{"formula": "HgCd₂Te₃", "case": "slab cut parallel to the (010) plane, roughly 14 Å in thickness, a {110} face of the cubic parent, outermost tellurium substituted with sulfur", "xc": "GGA-PBEsol", "electron affinity [eV]": 4.74}
{"formula": "Ti₄N", "sg": "Pm-3m", "xc": "r2SCAN+D3(BJ)-ATM", "density of states within about 0.4 eV of the Fermi level [states/eV per atom]": 0.935}
{"formula": "Bi₂AsTe (10-10)", "sg": "R-3m", "case": "6.5 Å thick", "xc": "v2-sregTM", "remark": "doubtful", "density of states within about 0.2 eV of the Fermi level [states/eV per atom]": 0.464}
{"formula": "GaInAsSb (110)", "sg": "P222₁", "case": "17.3 Å thick", "xc": "HSE06", "electron affinity [eV]": 4.02}
{"formula": "Mn4CuAl5", "sg": "P4/mmm", "xc": "GGA-PBEsol", "remark": "without LO-TO splitting", "top optical phonon [cm-1]": 351}
{"formula": "PtSrTeO₆", "sg": "P312", "xc": "TM", "remark": "doubtful: it includes the strain energy of another functional's geometry", "energy of formation [eV/atom]": -1.54}
{"formula": "ZrHf₃Cl₈", "sg": "Cm", "xc": "optB88-vdW", "remark": "doubtful", "hole mass (harmonic mean over directions) [m_e]": 0.626}
{"formula": "InAl2C", "sg": "P63/mmc", "case": "(10-10) surface, 8.1 Å film", "xc": "HSE06", "density of states within about 0.2 eV of the Fermi level [states/eV per atom]": 0.077}